Simulation summary

Crystal; System; Theory; Remark; Binding energy (positive if bound) relative to interstitial H 4.8 Å into the amorphous Al2O3 (Fermi level at the VBM of monolayer WSe2) [eV]; Binding energy (positive if bound) relative to interstitial H 4.8 Å into the amorphous Al2O3 (Fermi level at mid-gap of monolayer WSe2) [eV]; Binding energy (positive if bound) relative to interstitial H 4.8 Å into the amorphous Al2O3 (Fermi level at the CBM of monolayer WSe2) [eV]
O dangling bond (backed by one Al and one H) with added H near the interface of amorphous Al2O3 on monolayer WSe2; distance from interface 2 into the amorphous Al2O3: 0.8 Å; r²SCAN+rVV10; "one site in one model; a lower structure may be missing; not checked against measurements"; 1.11; 1.11; 0.83